{"formula": "BaSr2CaZr2Ti2O12", "sg": "R3m", "xc": "HSE06", "computed band gap [eV]": 4.1}
{"formula": "Ge2SSe", "sg": "P3m1", "case": "neutral vacant Ge site (site 5 of 6), 48-atom cell, from the pure elements", "xc": "MACE-MPA-0 (machine-learned potential)", "defect formation energy [eV]": -0.3}
{"formula": "LaYGa2", "sg": "P4/mmm", "case": "neutral vacant La site, 32-atom cell, from the pure elements", "xc": "PET-OMat-S (machine-learned potential)", "defect formation energy [eV]": 1.7}
{"formula": "Ni6AuZn5", "sg": "P2/m", "xc": "vdW-DF-cx", "remark": "doubtful: it includes the strain energy of another functional's geometry", "energy of formation [eV/atom]": -0.2}
{"formula": "SrMgAu5", "sg": "I-4m2", "case": "(100) surface, 14.3 Å film", "xc": "GGA-PBEsol", "density of states within about 0.2 eV of the Fermi level [states/eV per atom]": 0.284}
{"formula": "ScBi3Sb2Te9", "sg": "P3m1", "xc": "r2SCAN+D3(BJ)", "lattice constant a [Å]": 4.309, "lattice constant c [Å]": 31.20}
{"formula": "IrIn5", "sg": "Pmma", "case": "neutral vacant In site (site 3 of 4), 24-atom cell, In-rich", "xc": "GGA-PBEsol", "defect formation energy [eV]": 0.8}
{"formula": "SrAuAs", "sg": "P-6m2", "xc": "GGA-PBEsol", "density of states within about 0.2 eV of the Fermi level [states/eV per atom]": 0.162}